Within r²SCAN, a Ti vacancy in a stack of amorphous HfO2 between TiN(001) electrodes (in the electrode's outer plane at interface 1, at a site bonded to 5 N + 1 O, 8.6×10¹³ per cm²) (remark: one site in one model; not checked against measurements) is found to have a formation energy at the electrode's Fermi level (against hcp Ti) of 4.22 eV.
Within r²SCAN, interstitial H in a stack of orthorhombic Hf0.5Zr0.5O2 between TiN(111) electrodes with 5.6 more O per nm² (interface 1, 2.6 Å on the electrode side, density per area 6.3×10¹³ cm⁻²) (remark: one site in one model; not checked against measurements) is found to have a formation energy at the electrode's Fermi level (against H2 molecules) of 2.14 eV.
Within HSE, interstitial oxygen in a monoclinic ZrO2(010) stack between TiN(001) electrodes (at interface 1, 2.0 Å away from the last atomic plane of the electrode, 9.2×10¹³ cm⁻²) (remark: one site in one model; the defect moves or rebonds away from this site; not checked against measurements) is found to have a formation energy at the electrode's Fermi level (against O2 molecules) of -5.34 eV.
Within HSE, H on O's site in a stack of monoclinic HfO2(001) between Ti3AlC(001) electrodes (1.6 Å from the electrode's outer plane at interface 1, at a site bonded to 2 Hf + 1 Ti, 7.5×10¹³ per cm²) (remark: one site in one model; run without spin; not checked against measurements) is found to have a formation energy at the electrode's Fermi level (against H2 molecules and O2 molecules) of 4.52 eV.
H on O's site in a stack of amorphous Al2O3 between Mo(110) electrodes (0.9 Å from the outermost electrode layer at interface 1, site with 1 Al + 3 Mo nearest neighbours, areal density 8.9×10¹³ cm⁻²) was studied in r²SCAN (remark: one site in one model; the defect moves or rebonds away from this site; includes a wider rearrangement of the stack; not checked against measurements), where its formation energy at the electrode's Fermi level (against H2 molecules and O2 molecules) equals 3.70 eV.
an extra H atom at an interstitial site in an amorphous HfO2 stack between TaN(001) electrodes, O-enriched by 4.8 per nm² (at interface 1, 1.8 Å away from the last atomic plane of the electrode, 8.0×10¹³ cm⁻²) was studied in r²SCAN (remark: one site in one model; not checked against measurements), where its formation energy at the electrode's Fermi level (against H2 molecules) equals 0.28 eV.